Calculations on the (001) surface of monoclinic La2Pd2Au3 [#12] (film thickness 13.4 Å) with r2SCAN+SOC yield a near-Fermi-level density of states (DOS, window half-width ≈ 0.2 eV) of 0.517 states/eV per atom.
With HSE06, we obtain for a film, in (10-10) orientation, of InBiO2 (roughly 9 angstroms thick, using the ordered phase's crystallographic axes) a near-Fermi-level density of states (DOS, window half-width ≈ 0.2 eV) of 0.132 states/eV per atom.
With rVV10, we obtain for a freestanding sheet of rhombohedral RuI3 [#148] (3 monolayers) a near-Fermi-level density of states (DOS, window half-width ≈ 0.2 eV) of 1.188 states/eV per atom.
With r2SCAN-L, we obtain for rhombohedral InTeS2 [#166] a near-Fermi-level density of states (DOS, window half-width ≈ 0.2 eV) of 0.354 states/eV per atom and an average Fermi velocity of 5.149 10⁵ m/s.
With HSE06, we obtain for the (10-11) surface of Mg3Ga [R-3m] (10.4 Å film) (remark: doubtful: the cells may differ in a second way, such as a distortion that only some of them made, so their differences needn't come from the stated change) a near-Fermi-level density of states (DOS, window half-width ≈ 0.2 eV) of 0.258 states/eV per atom.
Calculations on the (11-20) surface of rhombohedral SrMgAgZn [#160] (film thickness 7.0 Å) with r²SCAN yield a near-Fermi-level density of states (DOS, window half-width ≈ 0.2 eV) of 0.511 states/eV per atom.
Calculations on the (101) surface of tetragonal NaPoSe2 [#141] (film thickness 16.0 Å) with LDA (remark: doubtful) yield a near-Fermi-level density of states (DOS, window half-width ≈ 0.2 eV) of 0.318 states/eV per atom.
With HSE06, we obtain for the (110) surface of Y5Ru4Ga [P4/mmm] (9.6 Å film) (remark: doubtful) a near-Fermi-level density of states (DOS, window half-width ≈ 0.2 eV) of 0.483 states/eV per atom.
Calculations on hexagonal Sc2SnN [#194] with optB88-vdW yield a near-Fermi-level density of states (DOS, window half-width ≈ 0.2 eV) of 0.320 states/eV per atom.
With LDA, we obtain for a (111) film of YbIn3 (about 8 Å thick) (remark: doubtful) a near-Fermi-level density of states (DOS, window half-width ≈ 0.2 eV) of 0.931 states/eV per atom.
Calculations on the (101) surface of tetragonal ordered Zr2Ge0.5Si0.5 [#124] (film thickness 8.3 Å) with GGA-PBEsol yield a near-Fermi-level density of states (DOS, window half-width ≈ 0.2 eV) of 0.873 states/eV per atom.
Calculations on the (101) surface of tetragonal ZrW4Mo5 [#123] (film thickness 12.4 Å) with HISS yield a near-Fermi-level density of states (DOS, window half-width ≈ 0.2 eV) of 0.458 states/eV per atom.
With GGA-PBEsol, we obtain for tetragonal Fe3CoPt4 [#123] a near-Fermi-level density of states (DOS, window half-width ≈ 0.2 eV) of 0.778 states/eV per atom, a DOS spin polarization near E_F of -46.36 %, a Voigt–Reuss–Hill shear modulus of 113.2 GPa, an E_VRH of 293.2 GPa, a second-order elastic constant C11 of 456.4 GPa and a second-order elastic constant C12 of 89.74 GPa.
With r²SCAN, we obtain for Zr2ZnIn [Pmmm] a near-Fermi-level density of states (DOS, window half-width ≈ 0.2 eV) of 0.686 states/eV per atom and an average Fermi velocity of 3.609 10⁵ m/s.
With GGA-PBEsol, we obtain for rhombohedral Ta3V3Rh2 [#155] a near-Fermi-level density of states (DOS, window half-width ≈ 0.2 eV) of 0.749 states/eV per atom, a Voigt–Reuss–Hill shear modulus of 110.2 GPa, an E_VRH of 286.1 GPa, a second-order elastic constant C11 of 376.7 GPa, a second-order elastic constant C12 of 156.6 GPa and a second-order elastic constant C13 of 177.6 GPa.
Calculations on tetragonal MgScZr [#107] with EV93 yield a near-Fermi-level density of states (DOS, window half-width ≈ 0.2 eV) of 0.850 states/eV per atom and an average Fermi velocity of 2.501 10⁵ m/s.